| Formula | Case | Functional | Remark | Activation energy of diffusion for the defect in the +1 charge state, 100–400 °C [eV] | Common logarithm of the pre-exponential diffusion constant D₀ in cm² s⁻¹, charge state +1, 100 to 400 °C |
|---|---|---|---|---|---|
| low-density amorphous InGaZnO4 (mass density 4.75 g/cm³) containing an H_i defect | sample #7, 168 atoms | HISS + transition-state theory with r²SCAN prefactors | a learned potential made the glass; the activation energy is too high, to judge by measurements | 1.65 | -1.3 |